First-principles data

PBE0-D3(BJ)//ωB97X-D3(BJ) predicts that the gas-phase ion-pair formation e⁻ + GeCl2(py) → GeCl(py)⁺ + Cl⁻ + e⁻ (py: pyridine) (remark: not checked against measurements) has a minimum energy thermochemically required for the reaction at 0 K of 6.35 eV.